First-principles data

NbRu2Co [Pmm2] | DFT-HSE06 | atomic volume 13.4 Å³/atom
HgZn3SSe3 [Cm, No. 8], +1.2% (001) biaxial strain | DFT-r2SCAN | atomic volume 23.7 Å³/atom